{"formula": "rutile GeO2", "sg": "P4_2/mnm", "case": "Si_Ge-V_Ge, q = -2, point group C1", "xc": "RPBE at r2SCAN's lattice", "mean distance from Si to 6 O neighbours (for the defect's Si) [Å]": 1.796}